r2SCAN+rVV10 gives orthorhombic InS3Sm in Pmc2_1 a volumetric mass density of 5.21 g/cc and a formation energy with respect to competing phases of 22 meV/atom. When InS3Sm (orthorhombic, Pbam) is measured, the density is 5.08 g/cm³ (directly measured density).
r2SCAN+DMFT at 600 K with a fixed double counting, paramagnetic, from the conductivity under 0.5 eV predicts that tetragonal ErFe2Ge2 in I4/mmm has a DMFT plasma frequency from the optical conductivity below 0.5 eV of 3.36 eV.